Simulation summary

When Rh₂VSn in I4/mmm is calculated with r2SCAN, the magnetic moment is 0.0 μ_B/atom. When SrBiSbO6 in P312 is calculated with r2SCAN for the defects, against the other code's G0W0 band edges, the p-type doping limit above the G0W0 VBM is 2.06 eV and the n-type Fermi-level limit below the G₀W₀ conduction band edge is -0.67 eV. When BeTe in F-43m is calculated with r2SCAN+rVV10, the density ρ is 5.03 g/cm3, the energy relative to competing phases is -460 meV per atom and the atomization energy per atom is 3.64 eV/atom. In the lab, it shows a density of 5.09 g/cm³ (zincblende, calculated (X-ray) density) and a cohesive energy of 661 kJ/mol (heats of formation). We ran r2SCAN on a Cl interstitial in Zr₃O in R3̄c and found that its binding energy of a single interstitial Cl atom is 0.35 eV, its lattice volume expansion due to a single chlorine interstitial is 14.5 Å^3 and its difference in total cell magnetic moment (with minus without one interstitial Cl atom) is 0.00 μ_B. When Sc4Co3Ru in Im-3m (elements: metals) is calculated with r2SCAN, the energy cost of the most favourable interchange of two atoms of different species is -0.07 eV. When ZrVAl in I4/mmm is calculated with r2SCAN, the cell volume per atom is 18 Å^3/atom. When the (0001) surface plane of brizziite (NaSbO₃) (atoms: as cut) is calculated with r2SCAN, the semi-local DFT ionization potential (IP) is 4.60 eV and the EA (semi-local DFT) is 0.92 eV. When Rh₇WSe₃₆Cl₂₄ in P1 is calculated with r2SCAN+rVV10, the density ρ is 4.30 g/cm3, the energy relative to competing phases is 33 meV per atom and the atomization energy per atom is 3.08 eV/atom.